{"compound": "4H-SiC", "system": "fluorine-fluorine pair (F_{C}–F_{i}), 4H polytype, charge +1, spin 1/2, on the quasi-cubic site of C, about C1 symmetry, nucleus: F with 2 Si at 1.76 to 1.82 Å, part of the defect, 1.82 Å from the atom with the most spin", "method": "r²SCAN on HSE06 geometries", "remark": "probably depends on the cell's size", "Voronoi atomic spin population ρ [electrons]": 0.030}
{"compound": "beta-Si3N4", "system": "arsenic replacing silicon (As_{Si}), charge -2, spin 1/2, about C1 symmetry, nucleus: As with 2 N at 1.88 to 1.91 Å, part of the defect and with the most spin", "method": "PBEsol on HSE06 geometries", "remark": "this charge is never the stable one", "Voronoi atomic spin population ρ [electrons]": 0.516}
{"compound": "Si", "system": "carbon-antimony pair (C_{Si}–Sb_{Si}), charge 0, spin 1/2, about C3v symmetry, nucleus: Si with 1 C at 1.94 Å and 3 Si at 2.36 to 2.41 Å, 1.94 Å from the atom with the most spin, mean of 3 alike", "method": "PBEsol on HSE06 geometries", "Voronoi atomic spin population ρ [electrons]": 0.014}
{"compound": "monoclinic HfO2", "space_group": "P21/c", "system": "vacancy of O, charge -2, spin 1, on the O site with 4 Hf at a mean 2.20 Å, about C1 symmetry, nucleus: Hf with 6 O at 2.10 to 2.26 Å, with the most spin", "method": "HSE06", "remark": "the ground state is unsure", "Voronoi atomic spin population ρ [electrons]": 0.367, "N_s↑ − N_s↓ in the atom's PAW sphere [electrons]": 0.003, "p-orbital spin population in the atom's PAW sphere [electrons]": 0.007, "integrated d spin density inside the atomic PAW sphere [electrons]": 0.233}
{"compound": "zinc-blende SiGe", "space_group": "F-43m", "system": "vacancy of Si next to interstitial H, an ordered alloy, charge 0, spin 1/2, about Cs symmetry, nucleus: Si with 4 Ge at 2.39 to 2.42 Å, 5.96 Å from the atom with the most spin, mean of 2 alike", "method": "DD-PBE0 on HSE06 geometries", "Voronoi atomic spin population ρ [electrons]": 0.028}
{"compound": "α-quartz SiO2", "space_group": "P3_221", "system": "scandium replacing silicon (Sc_{Si}), charge 0, spin 1/2, about C1 symmetry, nucleus: Si with 4 O at 1.59 to 1.63 Å, 4.18 Å from the atom with the most spin", "method": "r²SCAN on HSE06 geometries", "remark": "HSE06, which gave the structure, may spread the hole too far", "Voronoi atomic spin population ρ [electrons]": -0.001}